Relaxed structures from a DFT study of interstitial H near the interface of Si3N4 on Si(111)

They can include metastable forms and reference structures, such as a clean host or a free molecule. Learned potentials proposed many of the starting structures, and made any amorphous part.

A periodic cell (H26N83Si172, net moment 1 μB), relaxed in r2SCAN:
281
Lattice="11.5491 0 0 0 13.3358 0 -0.9832 0.6514 26.3475" pbc="T T T"
Si 7.425 6.513 0.45
Si 1.606 3.393 0.491
Si 11.137 6.689 0.46
Si 3.612 6.928 0.56
Si 11.217 0.315 0.731
Si 5.27 3.605 0.701
Si 1.783 10.187 0.653
Si 5.681 10.214 0.714
Si 3.485 0.192 0.772
Si 9.315 10.243 0.923
Si 9.337 3.391 1
Si 7.485 0.189 1.149
Si 1.638 5.694 1.171
Si 11.312 9.006 1.256
Si 7.469 8.861 1.387
Si 3.68 9.101 1.45
Si 5.44 5.768 1.522
Si 1.567 12.399 1.491
Si 3.478 2.389 1.569
Si 7.252 2.482 1.611
Si 9.319 5.672 1.59
Si 5.458 12.412 1.55
Si 11.317 2.415 1.718
Si 9.426 12.424 1.804
Si 1.664 5.698 3.655
Si 11.319 9.022 3.713
Si 7.444 8.992 3.791
Si 3.631 9.052 3.807
Si 3.538 2.404 3.911
Si 9.353 5.724 3.927
Si 5.513 5.758 3.883
Si 1.622 12.399 3.861
Si 5.469 12.414 3.894
Si 7.379 2.433 3.952
Si 11.295 2.386 4.026
Si 9.416 12.398 4.084
Si 1.684 7.908 4.53
Si 3.563 4.637 4.622
Si 11.315 4.635 4.65
Si 9.395 7.961 4.62
Si 3.558 11.265 4.604
Si 7.41 11.259 4.606
Si 1.659 1.258 4.744
Si 5.464 1.305 4.7
Si 7.419 4.641 4.711
Si 5.521 7.962 4.674
Si 11.323 11.215 4.686
Si 9.318 1.31 4.753
Si 1.684 7.894 6.925
Si 3.567 11.222 6.944
Si -0.246 4.602 7.016
Si 3.593 4.617 7.005
Si 7.48 4.652 7.05
Si 5.521 7.957 7.026
Si 9.385 7.96 6.983
Si -0.238 11.277 7.024
Si 7.394 11.285 6.981
Si 1.68 1.266 7.087
Si 5.493 1.27 7.057
Si 9.328 1.291 7.1
Si 1.666 10.118 7.718
Si 9.347 10.191 7.713
Si 1.673 3.509 7.845
Si -0.241 6.819 7.757
Si 3.607 6.816 7.798
Si 7.449 6.865 7.795
Si 5.49 10.178 7.801
Si 3.586 13.408 7.791
Si -0.267 13.517 7.841
Si 5.541 3.547 7.865
Si 9.37 3.503 7.867
Si 7.4 13.497 7.89
H 4.432 2.133 8.127
Si 1.688 10.171 10.04
Si 9.352 10.182 10.035
Si -0.228 6.814 10.104
Si 7.426 6.835 10.142
Si 3.632 13.452 10.128
Si 1.659 3.517 10.221
Si 9.355 3.478 10.243
Si 3.632 6.782 10.168
Si 5.496 10.184 10.164
Si -0.254 13.551 10.211
Si 5.588 3.521 10.259
Si 7.397 13.485 10.279
Si -0.254 9.073 10.714
Si 3.626 2.356 10.815
Si 3.558 9.02 10.837
Si 7.448 9.068 10.841
Si 9.361 5.738 10.873
Si 1.692 12.388 10.871
Si 9.374 12.367 10.885
Si 1.688 5.752 11.007
Si -0.269 2.443 11.115
Si 5.56 5.733 11.111
Si 5.47 12.353 11.121
Si 7.459 2.353 11.175
Si -0.275 9.079 13.002
Si 3.61 2.346 13.116
Si 3.478 9.044 13.15
Si 9.359 5.805 13.192
Si 7.4 9.081 13.159
Si 9.383 12.344 13.207
Si 1.673 12.448 13.208
Si 1.779 5.804 13.397
Si -0.292 2.571 13.55
Si 7.475 2.307 13.649
Si 5.597 5.734 13.556
Si 5.403 12.315 13.56
Si 9.366 8.047 13.876
Si -0.198 11.252 13.885
Si 1.668 1.363 14.02
Si 5.436 8.089 14.002
Si 7.454 11.245 14.027
Si 3.644 4.475 14.08
Si 1.531 8.061 14.075
Si -0.249 5.035 14.202
Si 3.389 11.122 14.173
Si 9.54 1.067 14.293
Si 5.316 1.212 14.334
Si 7.637 4.659 14.342
H 7.642 11.038 15.496
N 9.68 8.223 15.595
N 5.387 8.696 15.626
N 0.15 11.222 15.625
N 1.95 1.449 15.731
N 3.527 3.875 15.685
H 7.09 2.151 15.789
N -0.541 5.872 15.82
N 1.039 8.43 15.799
N 3.001 10.455 15.815
N 9.853 13.586 15.853
N 8.091 4.816 16.04
H 9.364 9.113 15.971
N 4.774 1.23 16.066
H 6.139 8.351 16.219
Si 3.336 2.239 16.308
Si -0.422 7.616 16.314
Si 1.33 10.107 16.323
H 1.534 0.768 16.372
Si 9.72 5.009 16.636
Si 4.303 9.573 16.627
H -0.304 3.168 16.655
Si -0.58 12.398 16.656
N 7.151 2.253 16.802
N 10.271 3.384 16.839
Si 8.767 13.359 17.19
Si 7.099 3.944 17.26
Si 4.02 4.395 17.271
N 7.045 13.012 17.26
Si 5.942 1.152 17.369
N 5.625 4.622 17.503
H 3.225 7.631 17.508
H 8.188 7.851 17.537
H 3.518 12.433 17.574
H 1.986 5.429 17.666
N 5.221 10.573 17.673
N 9.673 11.906 17.66
N 0.652 13.057 17.728
N 3.658 8.507 17.792
N 3.251 2.873 17.888
N 2.927 5.529 18.032
N 10.843 8.156 18.047
N 0.996 10.402 18.023
Si 6.615 11.505 18.031
H 0.314 0.561 18.195
N 9.588 5.802 18.163
Si 9.64 2.715 18.275
N 9.385 1.041 18.426
Si 9.281 7.427 18.403
N 7.853 10.36 18.527
N 3.222 12.163 18.508
N 8.167 3.61 18.639
Si 1.557 11.939 18.709
H 10.126 5.38 18.912
N 5.131 1.434 19.012
Si 0.09 9.339 19.039
H 0.161 3.507 19.144
Si 9.247 11.214 19.134
Si 4.456 11.157 19.173
Si 4.438 8.376 19.299
Si 3.756 2.551 19.448
N -0.599 2.898 19.42
N 6.131 8.115 19.367
H 7.336 1.07 19.542
N 5.89 12.069 19.477
Si 3.072 5.573 19.742
Si 7.347 9.255 19.678
Si 8.697 0.667 19.938
H 1.644 1.687 19.918
N 8.48 7.776 19.996
N 10.347 10.158 20.005
N 3.709 7.118 20.146
Si 7.787 4.18 20.17
Si 5.585 13.585 20.166
N 4.058 4.155 20.269
N 6.601 5.415 20.284
N 4.13 9.814 20.262
N 8.599 12.329 20.308
N 1.185 9 20.355
N 1.506 11.969 20.443
N 2.436 1.972 20.49
N 1.519 6.106 20.529
Si 6.829 7.013 20.468
Si 2.202 7.685 20.828
H 9.084 7.878 20.819
N 9.28 4.522 20.934
Si 10.376 3.16 20.993
N 9.174 1.816 21.152
N 6.771 3.238 21.23
Si 5.501 4.411 21.218
N 7.202 9.938 21.215
N 4.373 12.959 21.264
Si 1.363 10.49 21.371
N 6.573 0.654 21.566
Si 2.77 12.511 21.619
Si 7.743 11.553 21.711
N 0.332 3.912 21.783
Si 10.213 10.107 21.783
Si 0.659 5.574 21.901
Si 7.612 1.962 21.969
Si 3.771 9.647 22.033
N 6.527 7.358 22.14
Si 2.067 1.957 22.204
N 2.744 10.934 22.337
N 2.733 8.255 22.374
Si 9.423 5.04 22.523
N 10.705 6.211 22.518
Si 6.604 8.978 22.547
N 0.15 10.441 22.517
N 9.122 11.174 22.601
Si 5.49 13.141 22.57
N 9.608 8.703 22.756
N 2.421 13.674 22.769
N 5.179 4.992 22.863
N 6.533 11.895 23.008
H 2.602 5.484 23.102
N 5.08 9.553 23.067
N 0.592 1.918 23.188
N 3.328 2.695 23.242
N 8.048 5.509 23.317
N 1.682 5.886 23.283
N 9.949 3.625 23.413
Si 6.45 6.116 23.384
Si 0.096 3.525 23.488
Si 10.483 7.48 23.647
N 7.811 1.908 23.666
Si 1.975 7.547 23.772
Si 8.907 9.929 23.792
Si 3.296 1.077 24.026
Si 4.385 3.857 23.996
N 4.961 13.914 24.01
N 0.426 8.212 24.132
N 7.289 9.537 24.083
Si 5.945 10.659 24.072
Si 0.198 9.952 24.175
Si 6.354 1.535 24.558
Si 9.119 2.676 24.587
Si 0.582 1.707 24.896
N 5.6 2.995 24.867
N 10.177 10.178 24.904
Si 8.347 5.707 24.999
H 3.912 7.973 24.96
H 2.043 11.189 24.97
N 6.724 6.456 25.149
N 9.677 6.879 25.123
N 0.633 3.487 25.162
H 6.284 3.671 25.205
N 2.966 7.661 25.166
H 4.944 12.263 25.217
H 3.334 5.554 25.317
N 1.14 10.838 25.265
H 10.139 11.11 25.3
N 2.16 0.994 25.381
N 10.344 1.47 25.351
N 3.86 4.691 25.387
N 5.054 11.259 25.376
N 8.529 4.041 25.598
H 7.662 13.332 25.601
H 8.139 11.289 25.834
N 7.064 0.77 25.862

A periodic cell (H26N83Si172, net moment 1 μB), relaxed in r2SCAN:
281
Lattice="11.5491 0 0 0 13.3358 0 -0.9832 0.6514 26.3475" pbc="T T T"
Si 7.418 6.515 0.444
Si 11.124 6.7 0.448
Si 1.604 3.4 0.486
Si 3.606 6.938 0.555
Si 11.218 0.319 0.732
Si 5.268 3.609 0.7
Si 1.78 10.192 0.655
Si 5.68 10.217 0.714
Si 3.486 0.195 0.773
Si 9.31 10.249 0.919
Si 9.337 3.396 0.997
Si 7.486 0.194 1.147
Si 1.618 5.712 1.134
Si 11.305 9.013 1.255
Si 7.467 8.862 1.383
Si 5.433 5.774 1.518
Si 3.678 9.109 1.452
Si 1.568 12.404 1.493
Si 3.478 2.394 1.57
Si 7.252 2.487 1.605
Si 9.311 5.676 1.587
Si 5.462 12.417 1.551
Si 11.318 2.422 1.715
Si 9.427 12.429 1.804
Si 1.619 5.725 3.596
Si 11.311 9.031 3.711
Si 7.443 8.993 3.788
Si 3.626 9.068 3.81
Si 3.547 2.4 3.915
Si 7.384 2.427 3.942
Si 9.331 5.723 3.925
Si 5.496 5.764 3.881
Si 1.626 12.405 3.864
Si 5.481 12.426 3.894
Si 11.297 2.394 4.022
Si 9.42 12.401 4.083
Si 3.501 4.661 4.529
Si 1.677 7.921 4.521
Si 11.302 4.643 4.641
Si 9.39 7.958 4.62
Si 3.568 11.284 4.613
Si 7.417 11.256 4.604
Si 1.662 1.267 4.741
Si 5.482 1.308 4.718
Si 7.395 4.63 4.712
Si 5.515 7.968 4.669
Si 11.326 11.222 4.687
Si 9.327 1.313 4.751
Si 3.239 4.803 6.835
Si 1.667 7.948 6.919
Si 11.28 4.617 7.01
Si 9.382 7.936 6.986
Si 5.517 7.956 7.02
Si 7.428 11.248 6.979
Si -0.238 11.287 7.025
Si 3.597 11.282 6.956
Si 5.558 1.224 7.067
Si 1.69 1.27 7.084
Si 9.343 1.286 7.097
Si 7.501 4.631 7.055
H 4.552 4.043 7.444
Si 1.684 10.172 7.715
Si 9.367 10.161 7.717
Si 1.599 3.503 7.848
Si -0.233 6.826 7.76
Si 7.434 6.847 7.803
Si 3.569 6.877 7.798
Si 5.502 10.18 7.801
Si -0.257 13.521 7.844
Si 3.619 13.471 7.809
Si 9.375 3.494 7.87
Si 7.442 13.447 7.878
Si 5.882 3.316 8.046
Si 1.704 10.169 10.039
Si 9.367 10.167 10.039
Si -0.221 6.809 10.106
Si 7.434 6.822 10.15
Si 3.649 13.451 10.141
Si 1.676 3.519 10.225
Si 3.639 6.766 10.167
Si 5.509 10.176 10.165
Si -0.239 13.543 10.215
Si 9.369 3.466 10.25
Si 7.421 13.467 10.275
Si 5.641 3.47 10.354
Si -0.237 9.066 10.717
Si 3.636 2.347 10.833
Si 3.573 9.008 10.835
Si 7.459 9.058 10.845
Si 9.373 5.727 10.878
Si 1.707 12.383 10.878
Si 9.393 12.351 10.892
Si 1.694 5.75 11.013
Si -0.249 2.435 11.12
Si 5.57 5.716 11.117
Si 5.491 12.346 11.123
Si 7.505 2.312 11.229
Si -0.262 9.071 13.005
Si 3.621 2.339 13.13
Si 3.49 9.034 13.15
Si 9.369 5.796 13.197
Si 7.412 9.073 13.163
Si 9.397 12.336 13.213
Si 1.685 12.441 13.213
Si 1.789 5.797 13.402
Si -0.279 2.562 13.554
Si 5.609 5.726 13.563
Si 5.417 12.306 13.563
Si 7.505 2.283 13.68
Si 9.378 8.039 13.878
Si -0.185 11.243 13.891
Si 1.678 1.353 14.029
Si 5.448 8.081 14.007
Si 7.467 11.237 14.031
Si 3.655 4.469 14.086
Si 1.542 8.053 14.079
Si -0.238 5.027 14.208
Si 3.401 11.113 14.174
Si 9.556 1.056 14.306
Si 5.331 1.2 14.344
Si 7.65 4.647 14.348
H 7.656 11.03 15.5
N 9.691 8.218 15.596
N 5.396 8.686 15.63
N 0.162 11.214 15.63
N 1.958 1.442 15.74
N 3.535 3.869 15.69
H 7.098 2.143 15.8
N -0.531 5.865 15.825
N 1.05 8.422 15.803
N 3.011 10.447 15.815
N 9.869 13.577 15.862
N 8.099 4.813 16.046
H 9.376 9.108 15.971
N 4.782 1.222 16.073
H 6.146 8.339 16.225
Si 3.345 2.233 16.314
Si -0.413 7.61 16.318
Si 1.342 10.099 16.327
H 1.542 0.763 16.382
Si 9.729 5.004 16.642
Si 4.312 9.565 16.629
H -0.297 3.163 16.662
Si -0.569 12.389 16.662
N 7.155 2.251 16.812
N 10.278 3.378 16.843
Si 8.778 13.352 17.195
Si 7.105 3.943 17.265
Si 4.026 4.391 17.276
N 7.055 13.008 17.263
Si 5.95 1.147 17.377
N 5.631 4.622 17.508
H 3.23 7.627 17.51
H 8.196 7.845 17.537
H 3.525 12.43 17.576
H 1.99 5.422 17.667
N 5.229 10.568 17.674
N 9.683 11.899 17.665
N 0.66 13.052 17.733
N 3.664 8.502 17.794
N 3.258 2.868 17.892
N 2.93 5.524 18.034
N 10.85 8.152 18.05
N 1.006 10.397 18.027
Si 6.621 11.5 18.033
H 0.318 0.553 18.201
N 9.597 5.798 18.168
Si 9.646 2.711 18.279
N 9.392 1.037 18.43
Si 9.287 7.423 18.406
N 7.858 10.355 18.529
N 3.23 12.158 18.51
N 8.174 3.608 18.643
Si 1.565 11.934 18.713
H 10.129 5.375 18.921
N 5.136 1.429 19.017
Si 0.095 9.335 19.042
H 0.165 3.505 19.149
Si 9.253 11.209 19.137
Si 4.463 11.152 19.174
Si 4.443 8.371 19.302
N -0.594 2.894 19.424
N 6.136 8.111 19.367
H 7.341 1.068 19.544
Si 3.76 2.546 19.453
N 5.895 12.064 19.479
Si 3.075 5.569 19.745
Si 7.351 9.251 19.68
Si 8.702 0.663 19.941
H 1.646 1.687 19.918
N 8.484 7.773 19.998
N 10.352 10.155 20.007
N 3.713 7.114 20.148
Si 7.791 4.176 20.173
Si 5.589 13.58 20.17
N 4.061 4.151 20.271
N 6.605 5.411 20.286
N 4.135 9.81 20.264
N 8.602 12.325 20.309
N 1.189 8.996 20.359
N 1.512 11.965 20.445
N 2.438 1.968 20.491
N 1.522 6.103 20.532
Si 6.833 7.01 20.468
Si 2.207 7.681 20.829
H 9.088 7.876 20.822
N 9.284 4.519 20.935
Si 10.38 3.157 20.997
N 9.178 1.813 21.154
N 6.773 3.234 21.231
Si 5.504 4.407 21.219
N 7.204 9.936 21.216
N 4.377 12.956 21.267
Si 1.366 10.487 21.374
N 6.578 0.648 21.568
Si 2.774 12.508 21.622
Si 7.744 11.552 21.712
N 0.336 3.911 21.785
Si 10.216 10.108 21.784
Si 0.662 5.572 21.903
Si 7.615 1.959 21.97
Si 3.774 9.644 22.034
N 6.528 7.356 22.139
Si 2.068 1.953 22.205
N 2.748 10.931 22.34
N 2.736 8.253 22.374
Si 9.424 5.039 22.523
N 10.705 6.209 22.518
Si 6.606 8.976 22.548
N 0.152 10.443 22.519
N 9.124 11.175 22.602
Si 5.494 13.138 22.574
N 9.609 8.704 22.753
N 2.424 13.671 22.771
N 5.178 4.99 22.862
N 6.534 11.891 23.011
H 2.604 5.486 23.103
N 5.082 9.549 23.07
N 0.593 1.914 23.188
N 3.328 2.693 23.242
N 8.046 5.504 23.313
N 1.683 5.886 23.285
N 9.951 3.623 23.412
Si 6.448 6.114 23.381
Si 0.099 3.522 23.488
Si 10.481 7.481 23.643
N 7.813 1.909 23.667
Si 1.975 7.548 23.771
Si 8.908 9.928 23.791
Si 3.298 1.076 24.027
Si 4.384 3.857 23.995
N 4.964 13.914 24.011
N 0.425 8.213 24.13
N 7.292 9.534 24.084
Si 5.947 10.656 24.075
Si 0.198 9.952 24.177
Si 6.356 1.537 24.559
Si 9.12 2.676 24.588
Si 0.583 1.705 24.897
N 5.6 2.996 24.867
N 10.178 10.177 24.904
Si 8.343 5.708 24.995
H 3.911 7.983 24.957
H 2.042 11.19 24.973
N 6.718 6.454 25.145
N 9.664 6.887 25.115
N 0.636 3.485 25.16
H 6.283 3.674 25.205
N 2.967 7.671 25.164
H 4.949 12.263 25.217
H 3.33 5.554 25.315
N 1.139 10.84 25.266
H 10.138 11.11 25.299
N 2.162 0.993 25.382
N 10.345 1.471 25.351
N 3.858 4.692 25.386
N 5.055 11.26 25.377
N 8.531 4.044 25.595
H 7.667 13.336 25.601
H 8.135 11.294 25.83
N 7.068 0.774 25.862

A periodic cell (H26N83Si172, charge -1), relaxed in r2SCAN:
281
Lattice="11.5491 0 0 0 13.3358 0 -0.9832 0.6514 26.3475" pbc="T T T"
Si 1.61 3.391 0.498
Si 7.425 6.511 0.454
Si 11.139 6.687 0.468
Si 3.614 6.926 0.567
Si 11.223 0.314 0.736
Si 5.273 3.602 0.708
Si 1.786 10.186 0.662
Si 5.684 10.211 0.718
Si 3.491 0.192 0.777
Si 9.319 10.24 0.93
Si 9.341 3.389 1.001
Si 7.49 0.187 1.15
Si 1.639 5.692 1.181
Si 11.316 9.002 1.274
Si 7.471 8.859 1.394
Si 5.442 5.765 1.531
Si 3.683 9.099 1.459
Si 1.573 12.399 1.5
Si 3.482 2.388 1.583
Si 7.258 2.48 1.613
Si 9.319 5.67 1.593
Si 5.465 12.41 1.553
Si 11.321 2.414 1.724
Si 9.431 12.423 1.81
Si 1.666 5.694 3.667
Si 11.323 9.021 3.728
Si 7.447 8.988 3.799
Si 3.635 9.054 3.818
Si 3.555 2.397 3.929
Si 9.35 5.718 3.932
Si 5.513 5.751 3.893
Si 1.632 12.403 3.873
Si 5.481 12.417 3.895
Si 7.382 2.428 3.952
Si 11.305 2.388 4.033
Si 9.424 12.398 4.09
Si 1.69 7.906 4.541
Si 3.562 4.634 4.641
Si 9.396 7.954 4.627
Si 3.569 11.269 4.618
Si 7.418 11.255 4.611
Si 5.484 1.292 4.726
Si 7.418 4.634 4.726
Si 11.312 4.636 4.661
Si 5.523 7.957 4.684
Si 11.331 11.217 4.694
Si 1.666 1.262 4.763
Si 9.327 1.313 4.759
Si 1.688 7.908 6.938
Si -0.242 4.596 7.026
Si 3.585 4.607 7.026
Si 9.377 7.942 6.993
Si 5.519 7.957 7.038
Si -0.234 11.275 7.034
Si 3.588 11.278 6.96
Si 7.41 11.283 6.987
Si 1.684 1.273 7.11
Si 5.503 1.292 7.075
Si 9.334 1.29 7.108
Si 7.42 4.609 7.069
Si 1.688 10.141 7.72
Si 9.352 10.177 7.716
Si -0.239 6.818 7.759
Si 3.603 6.813 7.803
Si 7.438 6.836 7.795
Si 5.495 10.186 7.803
Si -0.264 13.519 7.845
Si 3.609 13.464 7.817
Si 1.674 3.506 7.88
Si 5.499 3.503 7.892
Si 9.354 3.51 7.864
Si 7.4 13.496 7.873
H 3.614 2.474 8.864
Si 1.684 10.168 10.043
Si 9.353 10.194 10.039
Si -0.24 6.82 10.108
Si 7.424 6.842 10.145
Si 3.632 13.416 10.15
Si 9.339 3.474 10.244
Si 3.628 6.778 10.177
Si 5.5 10.185 10.168
Si -0.25 13.56 10.219
Si 1.6 3.55 10.255
Si 5.62 3.541 10.28
Si 7.392 13.489 10.272
Si 3.615 2.378 10.557
Si -0.261 9.074 10.713
Si 3.559 9.019 10.835
Si 7.454 9.073 10.839
Si 9.352 5.734 10.872
Si 1.688 12.376 10.881
Si 9.373 12.38 10.883
Si 1.669 5.77 11.024
Si -0.294 2.458 11.13
Si 5.568 5.742 11.122
Si 5.476 12.345 11.133
Si 7.46 2.35 11.187
Si 3.63 2.333 12.999
Si -0.271 9.079 13.002
Si 3.481 9.045 13.15
Si 9.362 5.804 13.192
Si 7.401 9.08 13.158
Si 9.385 12.343 13.206
Si 1.674 12.454 13.213
Si 1.79 5.799 13.408
Si -0.288 2.563 13.553
Si 5.592 5.732 13.561
Si 5.411 12.32 13.569
Si 7.476 2.301 13.651
Si 9.369 8.046 13.874
Si -0.194 11.253 13.885
Si 1.702 1.381 13.991
Si 5.436 8.085 14.003
Si 7.457 11.243 14.032
Si 3.652 4.436 14.057
Si 1.536 8.055 14.075
Si -0.244 5.03 14.199
Si 3.392 11.125 14.171
Si 9.543 1.067 14.293
Si 5.294 1.227 14.315
Si 7.637 4.657 14.338
H 7.658 11.032 15.501
N 9.682 8.223 15.596
N 5.391 8.703 15.625
N 0.147 11.216 15.631
N 1.952 1.46 15.714
N 3.536 3.874 15.678
H 7.094 2.146 15.789
N -0.54 5.871 15.823
N 1.042 8.429 15.803
N 3.001 10.457 15.819
N 9.856 13.584 15.858
N 8.091 4.815 16.041
H 9.378 9.121 15.964
N 4.773 1.225 16.066
H 6.148 8.366 16.216
H 1.54 0.768 16.34
Si 3.34 2.24 16.294
Si -0.42 7.614 16.311
Si 1.331 10.106 16.322
H -0.308 3.16 16.643
Si 9.721 5.009 16.634
Si 4.304 9.575 16.624
Si -0.578 12.398 16.656
N 7.153 2.249 16.803
N 10.274 3.385 16.846
Si 8.77 13.359 17.191
Si 7.101 3.941 17.259
Si 4.024 4.392 17.263
N 7.049 13.01 17.264
Si 5.941 1.15 17.362
N 5.628 4.617 17.513
H 3.227 7.633 17.506
H 8.188 7.851 17.538
H 3.521 12.437 17.581
H 1.991 5.432 17.661
N 5.224 10.571 17.676
N 9.677 11.906 17.666
N 0.657 13.053 17.728
N 3.662 8.507 17.792
N 3.251 2.87 17.881
N 2.931 5.527 18.03
N 1.001 10.4 18.027
Si 6.617 11.504 18.032
N 10.844 8.155 18.05
H 0.335 0.568 18.183
N 9.586 5.801 18.164
Si 9.643 2.714 18.278
N 9.387 1.04 18.43
Si 9.282 7.427 18.401
N 7.856 10.359 18.531
N 3.226 12.162 18.513
N 8.17 3.608 18.641
Si 1.559 11.937 18.709
H 10.135 5.384 18.908
N 5.133 1.432 19.013
Si 0.092 9.337 19.04
H 0.162 3.505 19.148
Si 9.251 11.213 19.136
Si 4.46 11.155 19.174
Si 4.44 8.375 19.298
Si 3.758 2.55 19.44
N -0.596 2.895 19.425
N 6.133 8.114 19.369
H 7.337 1.068 19.545
N 5.893 12.067 19.481
Si 3.076 5.571 19.739
Si 7.35 9.253 19.679
Si 8.698 0.666 19.939
H 1.641 1.7 19.918
N 8.482 7.775 19.997
N 10.35 10.157 20.009
N 3.712 7.117 20.146
Si 7.79 4.178 20.171
Si 5.587 13.585 20.166
N 4.06 4.154 20.269
N 6.604 5.414 20.287
N 4.133 9.812 20.263
N 8.601 12.328 20.312
N 1.187 8.997 20.359
N 1.509 11.967 20.445
N 2.439 1.97 20.489
N 1.522 6.105 20.531
Si 6.832 7.012 20.469
Si 2.206 7.682 20.829
H 9.088 7.877 20.819
N 9.283 4.52 20.937
Si 10.378 3.158 20.998
N 9.176 1.814 21.154
N 6.774 3.238 21.232
Si 5.503 4.409 21.218
N 7.205 9.936 21.217
N 4.375 12.957 21.265
Si 1.365 10.488 21.373
N 6.573 0.654 21.568
Si 2.773 12.51 21.62
Si 7.745 11.551 21.712
N 0.336 3.911 21.786
Si 10.216 10.105 21.786
Si 0.664 5.572 21.903
Si 7.614 1.961 21.97
Si 3.774 9.645 22.033
N 6.531 7.356 22.142
Si 2.072 1.955 22.204
N 2.747 10.932 22.338
N 2.738 8.253 22.375
Si 9.427 5.038 22.526
N -0.84 6.208 22.522
Si 6.607 8.976 22.549
N 0.153 10.441 22.52
N 9.124 11.172 22.603
Si 5.492 13.139 22.571
N 9.612 8.7 22.758
N 2.424 13.672 22.77
N 5.182 4.991 22.864
N 6.535 11.893 23.009
H 2.608 5.484 23.102
N 5.083 9.551 23.068
N 0.598 1.917 23.19
N 3.332 2.693 23.242
N 8.053 5.508 23.32
N 1.688 5.885 23.284
N 9.953 3.62 23.411
Si 6.454 6.114 23.387
Si 0.101 3.523 23.491
N 7.816 1.905 23.667
Si 10.486 7.479 23.651
Si 1.98 7.546 23.775
Si 8.91 9.927 23.794
Si 3.298 1.075 24.029
Si 4.389 3.855 23.998
N 4.964 13.911 24.011
N 0.431 8.211 24.131
N 7.292 9.535 24.084
Si 5.948 10.657 24.074
Si 0.201 9.95 24.18
Si 6.359 1.531 24.559
Si 9.124 2.673 24.59
Si 0.587 1.707 24.901
N 5.606 2.992 24.864
N 10.18 10.172 24.904
Si 8.35 5.706 25.005
H 3.916 7.965 24.967
H 2.046 11.184 24.979
N 6.726 6.454 25.149
N 9.68 6.879 25.127
N 0.637 3.487 25.164
H 6.286 3.667 25.21
N 2.968 7.661 25.17
H 4.951 12.26 25.223
H 3.333 5.546 25.322
N 1.141 10.836 25.27
H 10.14 11.095 25.319
N 2.165 0.994 25.384
N 10.349 1.469 25.352
N 3.864 4.686 25.39
N 5.056 11.256 25.377
N 8.535 4.039 25.597
H 7.674 13.333 25.603
H 8.145 11.281 25.839
N 7.07 0.767 25.862
